compound & system & theory & remark & result \\
\hline
atomic H adsorbate on a free-standing single layer of MoSe2 & at an adsorbate coverage of 0.66 per square nanometre & r2SCAN+rVV10 & - & deformation energy of the surface 0.28 eV; interaction energy of the deformed adsorbate and surface -1.34 eV; nonlocal dispersion term of the adsorption energy -0.04 eV; zero-point energy change on adsorption 0.18 eV; highest harmonic wavenumber of the adsorbate 1164 cm-1 \\
pyridine adsorbed on hydroxylated hexagonal La2O3(0001), with 10.0 OH per nm² & coverage 0.83 per nm², intact & r2SCAN+rVV10 & one of several forms of this termination; the surface is metastable, as it has a lower form & deformation energy of the surface 0.18 eV; deformation energy of the adsorbate 0.01 eV; interaction energy of the deformed adsorbate and surface -0.93 eV; nonlocal dispersion term of the adsorption energy -0.34 eV \\
TMA adsorbed on Ge(100)-(2×1) with one H on each dimer atom & not dissociated, surface concentration 0.78E14 cm-2 & r2SCAN+rVV10 & - & deformation energy of the surface 0.04 eV; deformation energy of the adsorbate 0.06 eV; interaction energy of the deformed adsorbate and surface -0.68 eV; nonlocal dispersion term of the adsorption energy -0.31 eV \\
SiH3(NMe2) adsorbed on bare anatase TiO2(101) & not dissociated, surface concentration 0.86E14 cm-2 & r2SCAN+rVV10 & - & deformation energy of the surface 0.27 eV; deformation energy of the adsorbate 0.20 eV; interaction energy of the deformed adsorbate and surface -1.64 eV; nonlocal dispersion term of the adsorption energy -0.40 eV \\
MgCp2 adsorbed on α-cristobalite SiO2(101) with 4.9 Si-CH3 per nm² & not dissociated, surface concentration 0.61E14 cm-2 & r2SCAN+rVV10 & - & deformation energy of the surface 0.05 eV; deformation energy of the adsorbate 0.00 eV; interaction energy of the deformed adsorbate and surface -0.56 eV; nonlocal dispersion term of the adsorption energy -0.39 eV \\
HNMe2 adsorbed on Ir(111), with a quarter layer of O in fcc hollows (2×2) & not dissociated, surface concentration 0.98E14 cm-2 & r2SCAN+rVV10 & - & deformation energy of the surface 0.18 eV; deformation energy of the adsorbate 0.08 eV; interaction energy of the deformed adsorbate and surface -2.10 eV; nonlocal dispersion term of the adsorption energy -0.45 eV \\
ZnEt2 adsorbed on hydroxylated monoclinic HfO2(-111), with 2.3 terminal OH, 2.3 bridging OH and 2.3 H2O per nm² & coverage 0.76 per nm², intact & r2SCAN+rVV10 & - & deformation energy of the surface 0.34 eV; deformation energy of the adsorbate 0.33 eV; interaction energy of the deformed adsorbate and surface -1.73 eV; nonlocal dispersion term of the adsorption energy -0.53 eV \\
ZrCl4 adsorbed on TiN(111), with a full layer of O in the places of the next N, and H on one O in three & coverage 1.08 per nm², intact & r2SCAN+rVV10 & an idealized termination & deformation energy of the surface 0.64 eV; deformation energy of the adsorbate 2.33 eV; interaction energy of the deformed adsorbate and surface -4.35 eV; nonlocal dispersion term of the adsorption energy -0.57 eV; zero-point energy change on adsorption 0.03 eV; highest harmonic wavenumber of the adsorbate 377 cm-1 \\
SiMe3(OEt) adsorbed on bare RuO2(110) & not dissociated, surface concentration 0.85E14 cm-2 & r2SCAN+rVV10 & the slab's magnetism is unchecked; the slab's magnetism is probably much exaggerated & deformation energy of the surface 0.15 eV; deformation energy of the adsorbate 0.55 eV; interaction energy of the deformed adsorbate and surface -2.73 eV; nonlocal dispersion term of the adsorption energy -0.76 eV \\
Ti(OiPr)4 adsorbed on amorphous Si3N4 with 4.3 NH2 and 4.3 NH per nm² & not dissociated, surface concentration 0.43E14 cm-2 & r2SCAN+rVV10 & partly dissociated, with a bond stretched by over 18%; one small patch, and a learned potential made the glass; the surface is metastable, as it has a lower form; a bond of the surface opens & deformation energy of the surface 2.66 eV; deformation energy of the adsorbate 1.84 eV; interaction energy of the deformed adsorbate and surface -6.19 eV; nonlocal dispersion term of the adsorption energy -0.92 eV \\
SiH4 adsorbed on GaN(10-10), with one NH2 on each top Ga and one H on each top N & coverage 1.01 per nm², intact & r2SCAN+rVV10 & - & deformation energy of the surface 0.02 eV; deformation energy of the adsorbate 0.01 eV; interaction energy of the deformed adsorbate and surface -0.31 eV; nonlocal dispersion term of the adsorption energy -0.17 eV; zero-point energy change on adsorption 0.05 eV; highest harmonic wavenumber of the adsorbate 2243 cm-1 \\
WF6 on fluorinated cubic bixbyite In2O3(111) with F_br at 3.4 nm⁻² & not dissociated, surface concentration 0.56E14 cm-2 & r2SCAN+rVV10 & at best metastable, as a reacted form is lower in r2SCAN+rVV10; a bond of the surface opens & deformation energy of the surface 1.53 eV; deformation energy of the adsorbate 3.20 eV; interaction energy of the deformed adsorbate and surface -6.39 eV; nonlocal dispersion term of the adsorption energy -0.45 eV \\